First-principles data

WSe2 (2H, freestanding monolayer, 4% biaxial tension) with Cl in place of one Se atom was studied in r²SCAN+rVV10, where its most stable charge with Fermi level in mid gap equals 1 e.